Ti2ZrRuN4 (P-6m2, #187), under 3 GPa; optB88-vdW; density of states within about 0.2 eV of the Fermi level: 0.680 states/eV per atom
Cu3TaS3Te (R3m, #160), ε = +2% along [1-100], all other strain components zero; HSE06 (remark: doubtful: two programs disagree under PBEsol); longest distance from Te to its first shell of neighbours: 2.669 Å